Simulation summary

At the r2SCAN+U level, RuCrAcO6 [C2, #5] shows an effective mass of electrons at an angle of 11° to the normal of the (100) plane of 3.3 mₑ, an effective electron mass in the b direction of 5.6 mₑ and an electron effective mass along a direction 11° from [001] of 13 mₑ.
According to r2SCAN meta-GGA, calcium pyroborate (Ca2B2O5) [P21/c, #14] has an electron m* at 4° relative to the a axis of 0.45 mₑ, an effective electron mass in the b direction of 0.61 mₑ and an effective mass of electrons at an angle of 4° to the normal of the ab plane of 0.67 mₑ.
According to r2SCAN+rVV10, AlNaPo2 [I4/mcm, #140] has an effective mass of electrons in the (001) plane of 0.29 mₑ and an effective electron mass in the c direction of 0.25 mₑ.
At the r2SCAN+rVV10 level, HgFeCl14 [C2] shows an a-axis electron effective mass of 12 mₑ and an effective electron mass in the b direction of 13 mₑ.
According to r2SCAN+U, U3RbO9 [Cmmm, #65] has an a-axis electron effective mass of 16 mₑ and an effective electron mass in the c direction of 24 mₑ.
At the r2SCAN+rVV10 level, AuS2O6F2 [P-1, #2] shows an electron m* at 9° relative to the a axis of 4.8 mₑ and a m_e* at 13° from the (010) plane normal of 45 mₑ.
At the r2SCAN+rVV10 level, C7H3Cl2NO4 [P-1] shows an effective electron mass along a direction 5° from [010] of 1.7 mₑ, an electron effective mass along a direction 10° from [001] of 15 mₑ and an effective mass of electrons at an angle of 9° to the normal of the (100) plane of 18 mₑ.
According to r2SCAN+rVV10, LiKCs2Se2 [Ibam, #72] has an a-axis electron effective mass of 0.26 mₑ, an effective electron mass in the b direction of 0.32 mₑ and an effective electron mass in the c direction of 0.35 mₑ.
At the r2SCAN meta-GGA level, Mg2Li3SbO6 [C2/m, #12] shows an electron effective mass perpendicular to the bc plane of 0.51 mₑ, an effective electron mass in the b direction of 0.52 mₑ and an effective electron mass in the c direction of 0.68 mₑ.
According to r2SCAN meta-GGA, Li2Tl2PuS4 [C2/m] has an effective electron mass in the b direction of 4.0 mₑ, an effective mass of electrons at an angle of 8° to the normal of the ab plane of 8.3 mₑ and an electron m* at 8° relative to the a axis of 20 mₑ.
At the r2SCAN meta-GGA level, kosnarite (potassium zirconium phosphate) shows an effective mass of electrons in the (001) plane of 11 mₑ and an effective electron mass in the c direction of 5.4 mₑ.
At the r2SCAN meta-GGA level, YLi3S3 [R-3, #148] shows an effective mass of electrons in the (001) plane of 0.94 mₑ and an effective electron mass in the c direction of 5.9 mₑ.
At the r2SCAN+rVV10 level, TiRb2I4Br2 [C2/m, #12] shows an effective electron mass in the b direction of 1.1 mₑ, an electron effective mass along a direction 15° from [001] of 15 mₑ and an effective mass of electrons at an angle of 15° to the normal of the (100) plane of 33 mₑ.
At the r2SCAN+U level, Mo2InYO8 [P-3m1, #164] shows an effective mass of electrons in the (001) plane of 1.1 mₑ and an effective electron mass in the c direction of 18 mₑ.
According to r2SCAN meta-GGA, Mo2SmSbO9 [C2/c, #15] has an effective electron mass at 5° to the [10−1] direction of 2.2 mₑ, an effective electron mass at 8° to the [101] direction of 3.3 mₑ and an effective electron mass in the b direction of 3.7 mₑ.
At the r2SCAN meta-GGA level, NaNb2O8P [P212121, #19] shows an a-axis electron effective mass of 0.86 mₑ and an effective electron mass in the b direction of 1.9 mₑ.
At the r2SCAN meta-GGA level, PON [P1] shows an effective electron mass at 9° to the [1−10] direction of 0.74 mₑ, an effective electron mass at 11° to the [10−1] direction of 0.88 mₑ and an effective electron mass at 28° to the [111] direction of 0.96 mₑ.
At the r2SCAN+U level, TlCaUBr6 [P-31c] shows an effective mass of electrons in the (001) plane of 2.3 mₑ and an effective electron mass in the c direction of 3.4 mₑ.
According to r2SCAN meta-GGA, TaZrInO6 [P-31c, #163] has an effective mass of electrons in the (001) plane of 0.76 mₑ and an effective electron mass in the c direction of 1.0 mₑ.
According to r2SCAN+U, VScLiCl6 [P-31c, #163] has an effective mass of electrons in the (001) plane of 4.2 mₑ.
According to r2SCAN meta-GGA, Ag3NaF4 [Pmmn, #59] has an effective electron mass in the c direction of 0.53 mₑ, an a-axis electron effective mass of 0.54 mₑ and an effective electron mass in the b direction of 0.65 mₑ.
At the r2SCAN+rVV10 level, C7H15NO10Zn [P-1, #2] shows an effective electron mass at 2° to the [011] direction of 1.3 mₑ and an effective electron mass at 18° to the [1−11] direction of 30 mₑ.
According to r2SCAN+rVV10, zincalstibite (Zn2AlSbO12H12) has an effective mass of electrons in the (001) plane of 0.43 mₑ and an effective electron mass in the c direction of 0.70 mₑ.
At the r2SCAN+rVV10 level, C16H16N2O5S [P21] shows an a-axis electron effective mass of 1.7 mₑ and an effective electron mass in the b direction of 15 mₑ.